{"compound": "Ga2AsP", "space_group": "Cm", "method": "PBEsol", "hole effective mass mh* harmonically averaged over directions [m0]": 0.178}
{"compound": "K3RbSeTe4", "space_group": "Imm2, no. 44", "method": "PBE", "remark": "doubtful", "hole effective mass mh* harmonically averaged over directions [m0]": 2.066}
{"compound": "indium gallium aluminum nitride (In2GaAl3N6)", "space_group": "P3m1, no. 156", "system": "at 10 GPa", "method": "r2SCAN", "hole effective mass mh* harmonically averaged over directions [m0]": 0.745}
{"compound": "sodium hydroxide", "space_group": "Pbcm, no. 57", "system": "+1.5% biaxial strain in the (010) plane, other dimensions held", "method": "LDA", "remark": "doubtful: it relaxed to a cell whose proportions differ from the given one's by over 8%", "hole effective mass mh* harmonically averaged over directions [m0]": 1.321, "mean in-plane stress (negative in compression) [GPa]": 1.536}